First-principles data

According to DFT-HSE06, Fe_B in c-BN (charge 0, spin 5/2, about Td symmetry, nucleus: B with 4 N at 1.55 to 1.57 Å, 4.44 Å from the atom with the most spin, mean of 12 alike) has a boron-11 quadrupole coupling constant (QCC) of -0.10 MHz and a Voronoi atomic spin population ρ of 0.000 electrons.